compound  symmetry  functional  remark  average volume per atom [Å3/atom]
V4AuAlB2  P-6m2  HSE06 hybrid DFT  -  12.4
Cl1 Na1 O2  Cmcm, No. 63  SevenNet-0 (machine-learned potential)  doubtful: it relaxed to a cell whose proportions differ from the given one's by over 8%  17.5
Ag2 S2 Sn1 Te1  Imm2, No. 44  r2SCAN meta-GGA  -  27.3
Ag2 Ga2 La3 Ni1 Sn1  Imm2, No. 44  MACE-MPA-0 (machine-learned potential)  -  23.5